[r²SCAN with a full core hole] amorphous InGaZnO4 (cooled at 3 K/ps), O atom (neighbours Zn at 1.92 Å (which has 4 O), Zn at 1.96 Å (4 O), In at 2.27 Å (5 O), In at 2.27 Å (6 O); 2.49 Å from the defect) at an O vacancy (charge +2; the missing O was bonded to 2 In and 1 Zn; nearest metals In at 2.2 Å, Zn at 2.5 Å, Ga at 2.9 Å, In at 3.4 Å and Zn at 3.5 Å) (remark: such values missed their lab check; a learned potential made the glass): O K-edge NEXAFS onset shift referenced to the same atom without the defect = 0.09 eV, shift in the center of gravity of the O K-edge absorption relative to the same atom without the defect = -0.10 eV
[ωB97M-V//ωB97X-D3(BJ)] gaseous SiFCl2, name: dichlorofluorosilyl radical: E(cation, optimized) − E(cation, neutral geometry) = -1.38 eV, anion relaxation energy (E_relaxed − E_neutral geometry) = -1.01 eV
[scalar-relativistic CCSD(T)] an isolated pair of neutral Ne and K atoms, lowest electronic state found, relative to the separate atoms (remark: not checked against measurements): interaction energy at a separation of 0.4 Å = 913.4 eV, interaction energy at a separation of 0.45 Å = 691.5 eV, interaction energy at a separation of 0.5 Å = 516.8 eV, interaction energy at a separation of 0.6 Å = 288.4 eV, interaction energy at a separation of 0.7 Å = 169.2 eV, interaction energy at a separation of 0.8 Å = 105.8 eV
[rev-vdW-DF2] Ti(NH2)CpCl2 adsorbed on N/Ti-terminated TiN(100): longest Ti–Cl bond in the adsorbed species = 2.59 angstrom, Ti–N bond length in the adsorbate = 2.12 angstrom
[optB88-vdW//r²SCAN+rVV10] amorphous Si3N4 with 4.3 NH2 and 4.3 NH per nm², reaction N-H* + Hf(NEtMe)4 → N-Hf(NEtMe)3* + HNEtMe (Hf(NEtMe)4 = tetrakis(ethylmethylamido)hafnium) at a full inhibitor layer of acetic acid (bound by AcOH + NH2* → C2H3O2* + NH3; 4.3 per nm²), 1.16 nm² cell (remark: not checked against measurements; its edge-sharing tetrahedra may be unusually reactive; one patch of a glass that a learned potential made; the slab has a lower form): ΔE‡ relative to the separated reactants = 0.65 eV, ΔE_TS = E_TS(with inhibitor) − E_TS(without inhibitor), best site on each surface = 1.60 eV, ΔE_rxn (separated reactants → adsorbed products) = 0.26 eV, net reaction energy with reactants and products at infinite separation = -0.43 eV
[hybrid DFT (HSE06)] quartz (SiO2) [P3221], substitutional Mg on the Si site neighboring an O vacancy defect, charge -1, spin 1/2, about C1 symmetry, nucleus: Mg with 3 O at 1.82 to 1.85 Å, part of the defect, 3.22 Å from the atom with the most spin: ²⁵Mg NQCC = 31.6 MHz, quadrupole asymmetry parameter = 0.07, spin density integrated over the atom's Voronoi cell = 0.084 electrons, site-projected net spin of s character (PAW sphere) = 0.001 electrons, integrated p spin density inside the atomic PAW sphere = 0.003 electrons, d-orbital spin population in the atom's PAW sphere = 0.002 electrons
[r²SCAN+rVV10//rev-vdW-DF2] RuO3(OH) on Ru(0001) (remark: the same calculation in rev-vdW-DF2 missed its lab check; some starts fell apart, so it may be short-lived): formation energy relative to Ru(s), H2O(g) and H2(g) = 0.84 eV
[HSE06 ΔSCF on r²SCAN+rVV10 geometries] (2×1)-reconstructed Si(100) surface with each dimer atom capped by one F, C atom (in CH3AlCl; bonded to 3 H and Al) of reacted AlMe2Cl (split into CH3AlClF (with F from the slab, on F) and CH3 (on Si)), coverage 0.85 per nm² (remark: not checked against measurements; other products may be lower): C 1s BE shift from the vapor-phase Me2AlCl value for C with bonds to 3 H and Al = -0.11 eV